Calculated properties

HSE06 hybrid DFT predicts that S on Si's site in diamond cubic Si (Fd-3m) (charge +1, spin 1/2, about C3v symmetry, nucleus: Si with 4 Si at 2.35 to 2.37 Å, 3.77 Å from the atom with the most spin, mean of 6 alike) (remark: the isotropic part lacks core polarization) has an isotropic hyperfine interaction with the ²⁹Si nucleus of -11.2 MHz and a b(²⁹Si) (A∥ = a + 2b) of -0.68 MHz.